Computed values

Within r2SCAN+rVV10, Cu2TeI2Br4 in P-1 is found to have an energy of mixing from Cu2TeBr6 and Cu2TeI6 in the R-3 structure of 4.889 meV/atom.